Computed values

| compound | case | functional | remark | isotropic Si-29 hyperfine coupling of the atom with the most spin (charge state 0) [MHz] |
|---|---|---|---|---|
| interstitial hydrogen near the 4H-SiC(11-20)/SiO2 interface | 1.5 Å into the 4H-SiC from interface 1, bonded to 1 C + 1 Si at charge +1, bonded to 2 Si at charge -1 | HSE06 | one site in one model; this method missed its lab check | -977.8 |